First-principles data

## the gas-phase dissociative electron attachment e⁻ + SiMe2Cl2 → SiMe2Cl⁻ + Cl
PBE0-D3(BJ)//ωB97X-D3(BJ) results
remark: not checked against measurements
reaction threshold energy from thermochemistry at 0 K: 3.46 eV

## β-Si3N4(0001) substrate with reactive-site densities of 6.0 NH2/nm² and 6.0 NH/nm², reaction N-W(NtBu)2(NMe2)* + NH3 → N-W(NtBu)2(NH2)* + HNMe2 (co-reactant's ligand exchange; following N-H* + W(NtBu)2(NMe2)2 → N-W(NtBu)2(NMe2)* + HNMe2; the grafted W is bonded to one NH of the surface), A = 1.50 nm² per surface cell
r2SCAN+rVV10 results
remark: not checked against measurements
reactant adsorption energy (negative if bound): -0.36 eV
overall reaction energy, from separated reactants to separated products: 0.33 eV
reaction energy for the lowest-energy site found, between separated reactants and separated products: 0.25 eV
ΔE_rxn from the separated reactants to the adsorbed products, prior to desorption: -0.14 eV
product desorption energy: 0.47 eV

## intact Al–O bond near the amorphous Al2O3/amorphous InGaZnO4 interface, 0.3 Å into the amorphous InGaZnO4 from interface 1, total charge 0, reaction: among the atoms of Al-O + HF, a step that breaks In-O, In-O, In-O, In-O, In-O, O-Al and O-H and forms In-F, In-O, In-O, In-O, In-O, O-Al and O-H
DFT (r2SCAN) results
remark: one path at one site in one model; may include a change elsewhere in the stack; not checked against measurements
ΔEIS vs. neutral site + HF(g): -0.88 eV
energy of the final state with respect to the neutral site plus free HF: -0.65 eV

## SiO2/GaN system (polar GaN orientations), Ga atom (bonded to 3 N at 1.97 to 2.10 Å and 1 Ga at 2.67 Å; 1.8 Å from the defect's centre; 5.8 Å into the GaN from the interface at the Ga face (0001) of GaN) at an N vacancy (charge -1; 5.9 Å into the GaN from the interface at the N face (000-1) of GaN) in a stack
HSE06 ΔSCF results
remark: atoms' shifts narrowly missed their lab check; one small model of the interface
Ga 2p core-level shift relative to the same atom in the defect-free structure: -0.83 eV

## FE-phase HfO2 (Pca21) with [Y] = 12.5% of cation sites, compensating [V_O] = 3.12% of O sites and the dopants filling consecutive cation c-planes one by one, fully relaxed Hf28Y4O62 supercell
hybrid DFT (HSE06) results
remark: not checked against measurements; a more distorted form of the stress-free polar phase is lower
ε∞ (mean): 4.30

## the reaction SiFI* → SiI* + F* on Si-terminated TaSi2(10-12)
harmonic transition-state theory on r2SCAN+rVV10//rev-vdW-DF2 results
remark: the same calculation in rev-vdW-DF2 missed its lab check on barriers; the surface itself rearranges
log10(k1/s⁻¹), forward step, T = 200 °C: 8.6
log10(k1/s⁻¹), forward step, T = 300 °C: 9.2
log10(k1/s⁻¹), forward step, T = 400 °C: 9.7
log10 kb (s⁻¹ per site, unit coverages) at 300 °C: 6.4

## Ir(111)-(2×2) with 0.25 ML of O in fcc sites, Cl atom (in Cl4Ta; bonded to Ta) of reacted TaCl5 (split into Cl4Ta (on Ir and O) and Cl (on Ir)), areal coverage of 0.98 per square nanometer
r2SCAN on r2SCAN+rVV10 geometries results
remark: other products may be lower
ground-state q_Bader(Cl): -0.53 e
Cl Bader charge (core-hole state, incl. hole charge): 0.06 e
Bader electrons gained by the adsorbate upon core-hole creation (overestimates the charge transfer): 0.82

## YF3 surface with (010) orientation, reaction Y* + 3 F* + CH3OH(g) → Y vacancy + YF2(OCH3)(g) + HF(g) at a top Y atom (originally bonded to 8 F), surface area of 1.66 nm² per cell
ωB97M-V//r2SCAN+rVV10 results
remark: r2SCAN+rVV10 missed its lab check on which materials etch
total reaction energy per atom removed: 7.20 eV

## NiAl(110) slab with one Sn atom substituted at the Ni site 4.2 Å below its Al/Ni-terminated surface
rev-vdW-DF2 results
remark: this method missed its lab check on pure metals
substitution energy (Sn taken from solid α-Sn, Ni returned to ferromagnetic solid Ni): 3.63 eV

## Si-H bond cleavage in Si(GeH3)(OH)2-H (SiGe cluster model) by aqueous HF, explicit solvation by 3 further H2O, 1 mol dm⁻³ etchant, by an associative mechanism
LC-ωPBE-D3(BJ)/SMD//B3LYP-D4 results
remark: this method missed its lab check; the change with temperature is unreliable
log10 of the pseudo-first-order Eyring rate constant per bond in s⁻¹ at 80 °C and 1 mol/L etchant: 0.6

## hydroxylated α-Al2O3(0001), with 15.3 bridging OH per nm², reaction O-H* + Zr(NEtMe)4 → O-Zr(NEtMe)3* + HNEtMe (first ligand exchange), 1.37 nm² cell
HSE06-D3(BJ)//r2SCAN+rVV10 results
remark: r2SCAN+rVV10 missed its lab check on barriers; includes a rearrangement after desorption
ΔE‡_overall, largest rise from any state to a subsequent one, desorption step included: 0.46 eV

## reaction Ru(Me-amd)2(CO)2* → Ru(Me-amd)2(CO)* + CO* on Ru(0001) precovered with 10.1 H per nm², 1.59 nm² cell, Me-amd: N,N'-dimethylacetamidinate
optB88-vdW//rev-vdW-DF2 results
remark: the same calculation in rev-vdW-DF2 missed its lab check on clean surfaces' barriers; the search may have missed a lower arrangement of the layer; it binds differently on the clean surface
ΔETS relative to the clean surface (gas-phase reference for both): 0.44 eV

## N2 adsorbate on hydroxylated hexagonal wurtzite ZnO(10-10) with surface densities of 3.0 nm⁻² terminal OH, 3.0 nm⁻² bridging OH and 3.0 nm⁻² H2O, 0.75 intact molecules per nm²
r2SCAN+rVV10 results
net Bader charge of the adsorbate: -0.01 e
vacuum level shift ΔE_vac due to adsorption: -0.01 eV

## a-In–Ga–Zn–O with cation ratio In:Ga:Zn = 1:1:4, O atom (bonded to 1 In and 3 Zn; 3.63 Å from the defect) at an O vacancy holding one H (charge +1; as H on metal; the missing O was bonded to 1 Ga and 3 Zn; nearest metals Ga at 1.7 Å, Zn at 1.9 Å, Zn at 2.5 Å, Zn at 2.6 Å and Zn at 3.2 Å)
DFT (r2SCAN) results
remark: not checked against measurements; a learned potential made the glass; includes a lasting rearrangement of the glass; without the cell's charged background, about 0.2 eV higher per unit of positive charge; with the core hole its sign may differ
O 1s BE shift (initial state only) vs. mean O BE of the defect-free film: -0.29 eV
ΔEB(O 1s, initial state) with respect to the same site in the defect-free cell: 0.03 eV

## reaction Si2H5Cl⁺(g) → SiH2ClSiH2(g) + H⁺(g), parent molecule: chlorodisilane
ωB97M-V//ωB97X-D3(BJ) results
remark: not checked against measurements
dissociation energy at 0 K: 7.68 eV

## free pair of neutral iridium and platinum atoms, pair potential normalized to the Coulomb repulsion of the bare nuclei, lowest electronic state obtained
scalar-relativistic r2SCAN results
remark: not checked against measurements; lacks spin-orbit coupling, which matters here
screening function at r = 1.1 Å: 0.00246
screening function at r = 1.2 Å: 0.00165
screening function at r = 1.3 Å: 0.00110
screening function at r = 1.4 Å: 0.000713
screening function at r = 1.5 Å: 0.000445
screening function at r = 1.6 Å: 0.000258

## RhSi (space group P213), randomly placed Rh atoms on Si sites, 6.2 per 100 lattice sites, or 12% of the Si sites
DFT (PBEsol) results
mass per unit volume: 8.93 g/cm3
ΔV/V0 vs. the defect-free crystal with equal site count (uncertainty ≥ 0.5 percentage points): 2.1 %

## HfSiO4-on-silicon system with (001) substrate orientation, Si atom (bonded to 4 O at 1.60 to 1.64 Å; 5.9 Å into the amorphous HfSiO4 from the interface) in a stack
hybrid DFT (HSE06) results
remark: one small model of the interface
ground-state IAO charge of Si: 1.79 e

## clean Ni(110) surface after uptake of 1.5 H atoms/nm², surface area of 0.68 nm² per cell
r2SCAN+rVV10 results
remark: from a provisional projection; its electronic state is in doubt
mean H-Ni ICOHP for added H bonded to 3 Ni: -1.44 eV
ICOBI_avg (H–Ni) for added H with 3 H–Ni bonds: 0.20

## 4H-silicon carbide, Fe-on-Si substitution, 4H polytype, charge -1, spin 5/2, on the hexagonal site of Si, about C3v symmetry, nucleus: C with 3 Si at 1.84 to 1.85 Å and 1 Fe at 2.01 Å, 2.01 Å from the atom with the most spin
PBEsol on HSE06 geometries results
isotropic ¹³C hyperfine coupling constant: 3.06 MHz
dipolar part of the ¹³C hyperfine interaction, (A∥ − A_iso)/2: 2.42 MHz
integrated spin magnetization in the atom's Voronoi volume: 0.170 electrons

## a-SiO2/(-201) β-Ga2O3 heterostructure, O atom (bonded to 1 Si at 1.60 Å and 1 Ga at 1.82 Å with an angle of 142°; 1.5 Å into the amorphous SiO2 from the interface) in a stack
r2SCAN ΔSCF on HSE06 geometries results
remark: atoms' shifts narrowly missed their lab check; one small model of the interface; includes this model's interface dipole
shift in the oxygen 1s binding energy from its average in the interior of the beta-Ga2O3: -0.04 eV

## freestanding (111)-oriented Hf0.5Zr0.5O2 thin film 5 cation layers thick, cut from the ferroelectric orthorhombic Pca2_1 phase, 1 HF adsorbed for every 45 Å² of each face, alternately stacked Hf and Zr planes, polar direction parallel to c
r2SCAN on r2SCAN+rVV10 geometries results
remark: not checked against measurements
parent bulk phase energy with the monoclinic (P21/c) bulk set to zero: 54.6 meV per cation

## iridium monosilicide (100) (space group Pnma, #62), outer planes as cut: Si/Si/Ir2/Si at depths of 0.0/0.7/1.8/2.8 Å, axes: 5.6 × 3.3 × 6.3 Å
optB88-vdW//rev-vdW-DF2 results
remark: not checked against measurements
surface energy (at mid-range chemical potentials): 2.30 J/m2

## F-terminated Si(110) (one F per surface Si atom), etch step (*Si)(*SiF)2SiF + H2O(g) + H2O(g) → (*Si)(*SiF)2Si(OH) + HF(g) + H2O(g) (H2O replacing F, with a second H2O as the proton's relay), simulation cell of 1.25 nm²
r2SCAN+rVV10 results
equilibrium length of the product's new Si-O bond: 1.64 Å